DFT results

We ran HSE06 hybrid DFT on L12 NbIr3 (+1% uniaxial strain along [110]) and found that its density of states within about 0.2 eV of the Fermi level is 0.239 states/eV per atom, its mean Fermi velocity is 8.152 10⁵ m/s, its energy relative to the unstrained cell is 2.734 meV/atom and its uniaxial stress, positive in tension is 5.862 GPa.

When InAlPSb [Pmm2] (at 2 GPa) is calculated with r2SCAN meta-GGA, the lattice constant a is 4.170 Å, the lattice constant b is 4.244 Å, the lattice constant c is 5.977 Å, the density is 4.624 g/cm³, the mean distance to the nearest neighbour is 2.503 Å and the shortest distance from Al to its first shell of neighbours is 2.416 Å.

When HfSiC2 [Pmc21] is calculated with AM05 (remark: doubtful: the gap is so narrow that the bands may be crossed or inverted), the computed band gap is 0.05 eV.

We ran r2SCAN meta-GGA on AlCu [P6/mmm] (-2.4% uniaxial strain along [1-100]) (remark: doubtful: the k-mesh, or the interpolation on it, may be too coarse) and found that its lattice constant c is 4.153 Å.